Simulation summary

formula  symmetry  theory  plasma energy [eV]  Fermi-surface rms average of v_F [×10⁵ m/s]  product of electrical resistivity ρ and carrier mean free path λ [×10⁻¹⁶ Ω m²]  ħω_p,min [eV]  highest plasma frequency ω_p in any direction [eV]  best-axis ρλ [×10⁻¹⁶ Ω m²]
SrMgPt2Ga intermetallic  I-4m2  r2SCAN  5.20  7.30  14.1  5.13  5.34  13.6